DFT results

## lone Cu adatom on stepped Pd(111) at the B step (triangular microfacet)
transition-state theory on RPBE with PBEsol's prefactor results
remark: the same calculation in r2SCAN+rVV10 missed its lab check on barriers; the slab's magnetism may be an artefact; only a scale, as the barrier is under 3 kT
per-path rate constant for adatom hopping on the terrace at 250 °C: 2.3e+11 s⁻¹
per-path rate constant for adatom hopping on the terrace at 400 °C: 3.8e+11 s⁻¹